Calculated properties

## 4-atom Fe cluster on the Cu(111) surface, energetically preferred flat adsorption geometry
r2SCAN+rVV10 results
closest Fe···Fe contact within the cluster: 2.34 Å
shortest adsorbate–Cu(surface) distance: 2.42 Å
net Bader charge of the cluster: 0.82 e
cluster-projected net spin moment, Hirshfeld scheme: 13.0 μ_B
cluster–substrate binding energy excluding the relaxation of the detached cluster (positive = bound): 7.72 eV

## a 5-atom Fe cluster on TiN(111), with a full layer of NH in the places of the next N, lowest heaped or upright form
r2SCAN+rVV10 results
remark: its magnetic state differs between methods; an idealized termination
closest Fe···Fe contact within the cluster: 2.31 Å
shortest adsorbate–N(surface) distance: 1.96 Å
net Bader charge of the cluster: 1.91 e
cluster-projected net spin moment, Hirshfeld scheme: 16.1 μ_B
cluster–substrate binding energy excluding the relaxation of the detached cluster (positive = bound): 4.46 eV